Simulation summary

Pt3SSe2Te3 (space group P3m1), sheet, 2 layers by PBE+D3(BJ) (remark: doubtful) -> mean density of states in a window of roughly ±0.2 eV centred on EF 0.299 states/eV per atom
Ag3Ni2 (100) (space group C2/m, no. 12), thickness t = 7.6 Å by DFT-PBEsol -> total magnetic moment per atom 0.1 μB/atom
B2 RuAl (space group Pm-3m), (110) surface, 10.5 Å film by DFT-PBEsol -> mean density of states in a window of roughly ±0.2 eV centred on EF 0.967 states/eV per atom
Mn2ZnAl (space group P4/mmm), (110) surface, 7.7 Å film by DFT-PBEsol -> mean density of states in a window of roughly ±0.2 eV centred on EF 0.813 states/eV per atom, spin polarisation in the vicinity of the Fermi level -33.12 %, largest local magnetic moment (spin contribution) 2.915 μB